DFT results

the aqueous equilibrium [SnCl3(OH)(H2O)2] + Cl⁻ + H⁺ ⇌ [SnCl4(H2O)2] + H2O by ωB97M-V/SMD//B3LYP-D4 with 12 explicit outer waters (remark: not checked against measurements, and ωB97M-V/SMD's mean absolute error on binding constants is 1.8 log units) => log K at 25 °C 0.6, standard-state reaction Gibbs free energy (25 °C) -3.3 kJ/mol
solution-phase exchange [TaO(OH)4(H2O)]⁻ + C2H4O2 ⇄ [Ta(C2H3O2)(OH)5]⁻ + H2O (solvent: water), ligand, in any protonation state: acetate by PBE0-D3(BJ)/SMD//B3LYP-D4 with no outer waters (remark: not checked against measurements, and ωB97M-V/SMD's mean absolute error on binding constants is 8.1 log units) => log K at 25 °C 4.5
substitution equilibrium [Hf(OH)6]²⁻ + C6H6O2 ⇄ [Hf(C6H4O2)(OH)4]²⁻ + 2 H2O in aqueous medium, ligand, in any protonation state: catecholate by PBE0-D3(BJ)/SMD//B3LYP-D4 with no outer waters (remark: not checked against measurements, and ωB97M-V/SMD's mean absolute error on binding constants is 8.1 log units) => log K at 25 °C 12.5
the aqueous equilibrium [Sb(OH)3] + NH2OH ⇌ [Sb(NH2OH)(OH)3], ligand, in any protonation state: hydroxylamine by ωB97M-V/SMD//B3LYP-D4 with 12 explicit outer waters plus a DLPNO-CCSD(T) correction found without them (remark: not checked against measurements, and ωB97M-V/SMD's mean absolute error on binding constants is 1.8 log units) => log K at 25 °C 0.4